Calculated properties

1. reduced-density amorphous InGaZnO4 (ρ = 5.24 g cm⁻³), In atom (neighbours O at 2.05, 2.07, 2.17, 2.19, 2.34 and 2.42 Å; nearest metal Zn at 3.02 Å), quenched structure 5, no defects: HSE06 ΔSCF on r²SCAN geometries (remark: not checked against measurements; a learned potential made the glass) ΔE_B(In 3d) with respect to the pristine-film In average 0.20 eV